First-principles data

formula; space group; case; functional; computed band gap [eV]; experiment
Ti3S4Se2; P3m1; -; HLE17; 0.17; -
Sr3Ag2Zn2P4; P-3m1; -; DFT (r2SCAN); 0.00; -
Al5B2P5As2; Imm2; -; AK13; 1.32; -
barium manganese arsenide BaMnAs2; I4/mmm; at 1.5 GPa; DFT (PBEsol); 0.00; -
rocksalt sodium fluoride; -; -1.6% biaxial strain in the (001) plane; GW (G₀W₀@LDA); 11.25; unstrained NaF (NaCl structure, Fm-3m): band gap 11.6 eV
RbAgSiCl6; P312; -; hybrid DFT (HSE06); 4.28; -
ordered In0.375Ga0.125Al0.5Sb0.125As0.875; Pm; +3.6% biaxial strain in the (100) plane; r2SCAN0; 1.43; -
CuAlSSe; I2_12_12_1; -; GLLB-SC; 3.12; -
thiourea phase I (CH4N2S); -; -; rVV10; 3.13; -
Ga2BPAs2; Imm2; -; hybrid DFT (HSE06); 1.07; -
CaPt2As; I-42d; on the lattice of BaPt2As; HSEsol+SOC; 0.00; -
Ti-Nb-Mo-Al compound TiNbMoAl2; P-1; -1% uniaxial strain along [001]; DFT (PBEsol); 0.00; -
cesium rubidium copper antimonide Cs4RbCuSb2; R-3m; +2% uniaxial strain along [1-100]; B3LYP; 1.53; -
delafossite YCuO2; R-3m; -; hybrid DFT (HSE06); 3.93; YCuO2 (phase not stated): optical gap 3.5 eV
C6H6AlIO2; P-1; -; RS-DDH; 5.40; -
Pd-Cu compound Pd5Cu3; P4/mmm; -; rVV10; 0.00; -
Au-Cu-Hg compound AuCu2Hg; I-4m2; -; hybrid DFT (HSE06); 0.00; -
NbSn3Se7Te; P3m1; -; HSE06+D3(BJ); 0.00; -
PN2Br5; P1; -; r2SCAN+D4; 2.02; -
CaBAsO5; P3121; on the lattice of CaBPO5; hybrid DFT (HSE06); 5.35; -
V3Cr4; R-3; -; DFT (LDA); 0.00; -
InB3N2Sb2; Pmm2; on the lattice of InB3N2As2; HSEsol; 0.20; -
Sc4SnAsTe2; P2/m; -; r2SCAN-L; 0.00; -
InBiTa2O8; I-4; -; DFT (r2SCAN); 2.25; -